First-principles data

Task: estimate the PBEsol+D3(BJ) result for ordered Ga₀.₅Al₀.₁₂₅In₀.₃₇₅As₀.₇₅Sb₀.₂₅ (Cm, monoclinic) (remark: doubtful: it includes the strain energy of another functional's geometry).
Answer: ΔE_mix vs. Cmm2 Ga₂Al₂As₃Sb and Cmm2 Ga₂In₂As₃Sb 4.909 meV/atom

Q: What does r²SCAN give for ordered Ga₀.₅Al₀.₂₅In₀.₂₅As₀.₇₅Sb₀.₂₅ (Cm, monoclinic)?
A: The ΔE_mix vs. Cmm2 Ga₂Al₂As₃Sb and Cmm2 Ga₂In₂As₃Sb is 4.886 meV/atom.